formula  method  remark  result
Ti0.9Zr0.1O1.71N0.19 on top of SiGe  dielectric-dependent PBE0  a learned potential made the glass; this method failed its lab check  theoretical energy gap of the insulator 4.078 eV
zirconia with a crystalline Zr3AlN4 overlayer  r2SCAN  a learned potential made the glass  work function Φ of the detached electrode 4.223 eV; unrelaxed work of separation 2.825 J/m2
tetragonal silver indium sulfide (110)/tetragonal silver indium selenide (110) interface, lattice match 2  r2SCAN+rVV10 with dielectric-dependent hybrid r2SCAN band edges  not checked against measurements  valence band step from AgInSe2 to AgInS2 -0.43 eV; conduction band step from AgInSe2 to AgInS2 0.28 eV
crystalline CrMo on amorphous Al2O3 with 4.5 O/nm² between them  r2SCAN with HSE06 band edges  a learned potential made the glass; doubtful  φ_Bp 4.073 eV